First-principles data

Task: estimate the DFT-r2SCAN result for Zr4IrPdP2 (space group Pm).
Answer: average of the 2 shortest interatomic distances from the Ir site 2.525 Å